Simulation summary

Rh adatom on Rh(1 ML)/Cu(111), pseudomorphic; RPBE (remark: not checked against measurements; the program warned about an electronic state; the added element's arrangement is assumed); minimum activation energy for surface diffusion by hopping 0.134 eV
a single Mo adatom on Ru(0001), with a full layer of H in fcc hollows; RPBE (remark: the same calculation in r2SCAN+rVV10 missed its lab check on barriers; the adatom is metastable, as it's lower once it enters or rearranges the surface; it may sink or react before it hops); minimum activation energy for surface diffusion by hopping 0.671 eV